Computed values

r2SCAN gives Ir5Sb5Ta4 (I-4) a conduction-band effective mass of 0.58 m_0.
HSE06+D3 predicts that Ge2H8N2 (P21/c) (pressure: 2 GPa) has a conduction-band effective mass of 0.59 m_0.
LDA gives C26H18N4Ni (Cmc21) a conduction-band effective mass of 2.25 m_0.
HSE06+D3(BJ) predicts that C10H8Cl2F2N2Pt (P-1) (pressure: 1.5 GPa) has a conduction-band effective mass of 2.34 m_0.
LAK predicts that Mg4Zn3O7 (R-3m) (at 2 GPa) has a conduction-band effective mass of 0.38 m_0.
PBEsol gives hexagonal delafossite CuO2Y a conduction-band effective mass of 0.74 m_0.
rSCAN predicts that FHLa2S2 (P-6m2) has a conduction-band effective mass of 0.48 m_0.
r2SCAN predicts that Ag2BiCl6Na (R3) (pressure: 6 GPa) has a conduction-band effective mass of 1.04 m_0.
rVV10 gives CS14 (R-3m) ((0001) in-plane biaxial strain of +1.5%) a conduction-band effective mass of 0.49 m_0.
HSE06 gives Au2Al2S3Te (C2) (remark: doubtful: two programs disagree under PBEsol) a conduction-band effective mass of 0.26 m_0.
PBEsol gives ordered AlAs0.25Sb0.75 (Pc) a conduction-band effective mass of 0.11 m_0.
vdW-DF predicts that Mg2SSe5Zn4 (P1) has a conduction-band effective mass of 0.15 m_0.
PBEsol predicts that AsBiLi6 (P-6m2) (remark: doubtful: the gap is so narrow that the bands may be inverted) has a conduction-band effective mass of 0.28 m_0.
r2SCAN predicts that Hf2La2O5Se2 (I4/mmm) ((001) in-plane biaxial strain of +0.75%) has a conduction-band effective mass of 0.62 m_0.
AM05 predicts that MgPb4S3Se2 (I4mm) (+3% [100]/[001] shear strain) (remark: doubtful: the cells may differ in a second way, such as a distortion that only some of them made, so their differences needn't come from the stated change) has a conduction-band effective mass of 0.34 m_0.
rev-vdW-DF2 predicts that 2H-Se2W (P63/mmc) (+3.38% [11-20]/[1-100] shear strain) (remark: doubtful) has a conduction-band effective mass of 0.49 m_0.